Calculated properties

H2O(ads) → OH(ads) + H(ads) on Ir(211) with 1.6 nm⁻² of preadsorbed hexafluoroacetylacetonate, 1.82 nm² cell, hfac: hexafluoroacetylacetonate | RPBE//rev-vdW-DF2 (remark: not checked against measurements) | energy change of the surface reaction, each species adsorbed on its own: -0.51 eV
decomposition of surface-bound CCHCHCHCC to surface-bound CCCHCHCC and hydrogen adatom on Rh(100) | r2SCAN+rVV10//rev-vdW-DF2 (remark: not checked against measurements) | energy change of the surface reaction, each species adsorbed on its own: -0.34 eV
reaction Ti(C6H6)2* → Ti(cyclo[CCHCHCHCHCH])(C6H6)* + H* on Si/Ti-terminated Ti5Si3(0001) | r2SCAN+rVV10//rev-vdW-DF2 (remark: this method puts whole depositions too far uphill; run without spin, with rev-vdW-DF2's change with spin added; the program warned about an electronic state) | energy change of the surface reaction, each species adsorbed on its own: -2.72 eV
reaction CH3CH(CH3)CH3* → CH3CH(CH2)CH3* + H* on Al-terminated γ-TiAl(110) precovered with 4.4 Al(CH3) per nm², 1.37 nm² of surface per periodic cell | rev-vdW-DF2 (remark: not checked against measurements) | energy change of the surface reaction, each species adsorbed on its own: 0.84 eV
the reaction cyclo[CCHCHCHCH]* → cyclo[CCCHCHCH]* + H* on Si/Ti-terminated C54-TiSi2(131) (axes a < b < c) | RPBE//rev-vdW-DF2 (remark: not checked against measurements) | energy change of the surface reaction, each species adsorbed on its own: 0.23 eV
the reaction AlH(hfac)* → Al(hfac)* + H* on Al/Cu-terminated θ-CuAl2(101), hfac: hexafluoroacetylacetonate | optB88-vdW//rev-vdW-DF2 (remark: this method puts whole depositions too far uphill) | energy change of the surface reaction, each species adsorbed on its own: 0.31 eV
elementary step HCOOH* → CHOH* + O* on C2H5-covered Ru(0001) with 4.9 preadsorbed C2H5 per nm², 1.02 nm² of surface per periodic cell | optB88-vdW//rev-vdW-DF2 (remark: not checked against measurements; the layer rearranges into a higher form than its reference, and a lower one may exist; an adsorbed state may be short-lived; the layer has a lower arrangement that the search missed; the search may have missed a lower arrangement of the layer) | energy change of the surface reaction, each species adsorbed on its own: -0.43 eV
otherwise hydrogen-covered silicon (001)-(2×1) surface with SB steps in the rebonded configuration, reaction B2H6(g) → BH3* + BH3(g) (dissociative adsorption) at two neighbouring rebonded atoms at a step's foot (bare Si and bare Si), cell cross-section 4.73 nm² parallel to the surface | rev-vdW-DF2//r2SCAN+rVV10 (remark: not checked against measurements; other bonds change too) | reaction energy ΔE, separated reactants → separated products: -0.37 eV